formula  theory  remark  result
PtF4(100)/PbClF(001) interface  r2SCAN+rVV10  -  work of separation 0.718 J/m^2; minimum interfacial distance 2.29 Å; dipole-induced potential shift at the interface 2.57 eV
Cmcm Y3Ge4(001) on P-3m1 SrMg2As2(0001)  r2SCAN+rVV10  this method failed a lab check: work of separation  work of separation 1.21 J/m^2
F-43m GaP(110) on F-43m ScNiBi(110)  r2SCAN+rVV10  -  work of separation 1.42 J/m^2; minimum interfacial distance 2.24 Å; dipole-induced potential shift at the interface 0.775 eV
ScNiSb(110)/Li2Se(110) interface  r2SCAN+rVV10  -  work of separation 1.29 J/m^2; minimum interfacial distance 2.59 Å; dipole-induced potential shift at the interface 1.46 eV
Pnma Sb2S3(100) on F-43m GaN(110)  r2SCAN+rVV10  -  work of separation 0.539 J/m^2; minimum interfacial distance 2.22 Å; dipole-induced potential shift at the interface -0.294 eV
BiOI(001)/Ge(100) interface, lattice match 2  r2SCAN+rVV10  -  work of separation 0.279 J/m^2; minimum interfacial distance 3.15 Å; dipole-induced potential shift at the interface -0.0318 eV
YMg(110)/LaPt2(110) interface  r2SCAN+rVV10  -  work of separation 2.94 J/m^2; minimum interfacial distance 2.60 Å; work function of the film minus that of the substrate 0.219 eV
Pnma YAlO3(001) on Fd-3m Si(110)  r2SCAN+rVV10  -  work of separation 2.16 J/m^2; minimum interfacial distance 1.77 Å; dipole-induced potential shift at the interface -2.59 eV
CdTe(110)/Ge(110) interface  r2SCAN+rVV10  -  work of separation 0.892 J/m^2; minimum interfacial distance 2.53 Å; dipole-induced potential shift at the interface -0.476 eV
Zn(0001) on top of baddeleyite-type ZrO2(−111)  r2SCAN+rVV10  this method failed a lab check: a work of adhesion's change between two substrates  work of separation 0.630 J/m^2; effective work of adhesion min(W_sep, 2γ_metal) 0.634 J/m^2; Young contact angle θ_Y 84.3 °
Re(10-10)/CuGaTe2(110) interface  r2SCAN+rVV10  this method failed a lab check: work of separation  work of separation 2.24 J/m^2
Cr2AlC(0001)/BaO(100) interface  r2SCAN+rVV10  this method failed a lab check: work of separation  work of separation 0.884 J/m^2
NiO(100)/SrS2(112) interface  r2SCAN+rVV10  -  work of separation 1.10 J/m^2; minimum interfacial distance 2.30 Å; dipole-induced potential shift at the interface 0.435 eV
Na(110) on top of polar orthorhombic hafnia-type HfO2(210)  r2SCAN+rVV10  this method failed a lab check: a work of adhesion's change between two substrates  work of separation 0.900 J/m^2; effective work of adhesion min(W_sep, 2γ_metal) 0.526 J/m^2; Young contact angle θ_Y 0 °
trigonal GeO2(10-10)/AlP(110) interface  r2SCAN+rVV10  -  work of separation 2.02 J/m^2; minimum interfacial distance 1.68 Å; dipole-induced potential shift at the interface 0.474 eV
Fm-3m MgO(100) on F-43m LuNiSb(100), fit 4  r2SCAN+rVV10  -  work of separation 0.900 J/m^2; minimum interfacial distance 1.93 Å; dipole-induced potential shift at the interface -0.768 eV
Fm-3m TiN(100) on R3c LiTaO3(11-20)  r2SCAN+rVV10  this method failed a lab check: work of separation  work of separation 1.75 J/m^2
Cu(111)/monoclinic Ga2O3(100) interface  r2SCAN+rVV10  this method failed a lab check: work of separation  work of separation 0.818 J/m^2
PrBr3(10-10)/TlSbTe2(0001) interface  r2SCAN+rVV10  -  work of separation 0.264 J/m^2; minimum interfacial distance 3.71 Å; dipole-induced potential shift at the interface -0.0110 eV
LaSb(100)/Ru(0001) interface  r2SCAN+rVV10  -  work of separation 2.53 J/m^2; minimum interfacial distance 2.68 Å; work function of the film minus that of the substrate -1.32 eV
MgSe2(100)/cubic GaN(100) interface  r2SCAN+rVV10  -  work of separation 2.59 J/m^2; minimum interfacial distance 2.06 Å; dipole-induced potential shift at the interface -1.61 eV
P6/mmm Li3N(10-10) on Cmc21 K2S3(010)  r2SCAN+rVV10  -  work of separation 0.547 J/m^2; minimum interfacial distance 2.46 Å; dipole-induced potential shift at the interface 1.03 eV
InSb(110)/BaO(100) interface  r2SCAN+rVV10  -  work of separation 0.497 J/m^2; minimum interfacial distance 2.14 Å; dipole-induced potential shift at the interface 2.39 eV
Mg3Sb2(10-11)/BAs(110) interface  r2SCAN+rVV10  -  work of separation 0.598 J/m^2; minimum interfacial distance 2.24 Å; dipole-induced potential shift at the interface -1.56 eV
Fm-3m Cs2TeBr6(100) on P63mc ZnO(11-20)  r2SCAN+rVV10  -  work of separation 0.299 J/m^2; minimum interfacial distance 2.54 Å; dipole-induced potential shift at the interface -1.24 eV
rhombohedral BaTiO3(11-20)/AgIn5Se8(001) interface  r2SCAN+rVV10  -  work of separation 0.377 J/m^2; minimum interfacial distance 2.34 Å; dipole-induced potential shift at the interface -0.315 eV
HfSe2(0001)/CaAgAs(10-10) interface  r2SCAN+rVV10  -  work of separation 0.712 J/m^2; minimum interfacial distance 2.85 Å; dipole-induced potential shift at the interface 1.52 eV
NiAl(111)/AgCuS(100) interface  r2SCAN+rVV10  this method failed a lab check: work of separation  work of separation 2.09 J/m^2
Si2N2O(010)/Si(111) interface  r2SCAN+rVV10  -  work of separation 2.34 J/m^2; minimum interfacial distance 1.77 Å; dipole-induced potential shift at the interface 0.202 eV
TiSi2(001) (Cmcm)/MoSe2(0001) interface  r2SCAN+rVV10  this method failed a lab check: work of separation  work of separation 0.546 J/m^2
LaPd3(100)/Te(10-10) interface  r2SCAN+rVV10  this method failed a lab check: work of separation  work of separation 2.05 J/m^2
SrO(100)/KZnF3(100) interface  r2SCAN+rVV10  -  work of separation 1.05 J/m^2; minimum interfacial distance 2.06 Å; dipole-induced potential shift at the interface -2.18 eV